Calculated properties

We ran r²SCAN on a substitutional tin impurity at the hafnium site next to hydrogen in an interstitial position in monoclinic hafnium oxide in P2_1/c (charge +1, atom: O with 1 H at 0.98 Å, 1 Sn at 2.17 Å and 2 Hf at 2.20 to 2.27 Å, 1.0 Å from the defect) and found that its Bader charge of O (ground state) is -1.32 e and its change in the Bader charge of O (from the perfect crystal) is -0.03 e.

We ran r2SCAN on r2SCAN+rVV10 geometries on a surface O atom (bonded to 2 Si, and to Hf of the adsorbate; 0.7 Å below the adsorbate-free surface's top heavy atom) beside intact adsorbed Hf(MeCp)2Me(OMe) on dried a-SiO2 with strained, exposed Si atoms and 1.4 free OH groups per nm² (at a coverage of 0.69/nm²) (remark: one small patch, and a learned potential made the glass; the surface is metastable, as it has a lower form) and found that its Bader charge of O (ground state) is -1.56 e and its Bader charge of O (with the core hole, counting its charge) is -0.91 e.